Simulation summary

Crystal; Space group; Method; Result
RbAgMnCl₅; No. 15; r2SCAN+U+rVV10 shifted to the HSE06 gap; "refractive index for 589 nm light polarised parallel to the c-axis 0.37; refractive index nb at 589 nm 1.52; refractive index along a* (λ = 589 nm) 1.82"
C6H14Cl2N2O2Zn; P-1; r2SCAN+rVV10; "average net Bader charge per N atom -0.77 e; average net Bader charge per H atom 0.14 e; average net Bader charge per Zn atom 1.20 e; average net Bader charge per C atom 0.21 e; average net Bader charge per O atom -0.76 e; average net Bader charge per Cl atom -0.68 e"
ThTe3; Cmcm; r2SCAN+SOC; "valence-band spin splitting 0.00 meV; VB spin-splitting coefficient α 0.00 eV Å; spin-splitting energy ΔE (CB) 0.00 meV; conduction band spin splitting parameter αc 0.00 eV Å"
Ca2Zn2Ga3; C2/m; r²SCAN; "average Bader volume per Ca atom 14.8 Å^3; average Bader volume per Zn atom 21.5 Å^3; average Bader volume per Ga atom 22.8 Å^3"